Calculated properties

r2SCAN+SOC predicts that a Re_Ti center in titanium(II) sulfide (TiS) (P-6m2) (1 in 18) has a density of electronic states g(E) within roughly 0.4 eV on either side of the Fermi level of 0.376 states/eV per atom.